DFT results

| formula | space group | case | method | ionization potential [eV] |
|---|---|---|---|---|
| NaCrF6 | Fm-3m | (001) surface, 8.1 Å film | DFT-r2SCAN | 8.21 |
| KCuTe | - | (11-20) slab, about 11 Å thick (on the ordered crystal's own axes), with Cs for the outermost K | TASK | 3.03 |